Calculated properties

Ta in Im-3m; WC; electronic DOS in a window of about ±0.2 eV centered on the Fermi energy 1.311 states/eV per atom; Fermi velocity averaged over the Fermi surface 6.117 10⁵ m/s
Ba2TiNbO6 in P4/mmm, on the lattice of Sr2TiNbO6; PBE; electronic DOS in a window of about ±0.2 eV centered on the Fermi energy 0.199 states/eV per atom
L12 Cu$_3$Au in Pm$\bar{3}$m; LDA; electronic DOS in a window of about ±0.2 eV centered on the Fermi energy 0.254 states/eV per atom
Hf$_2$NbN$_3$ (hafnium niobium nitride) in I4/mmm, +2.4% strain along [001], no Poisson relaxation; PBEsol; electronic DOS in a window of about ±0.2 eV centered on the Fermi energy 0.334 states/eV per atom; strain-induced change in total energy 10.89 meV atom⁻¹; uniaxial stress (tension positive) 12.54 GPa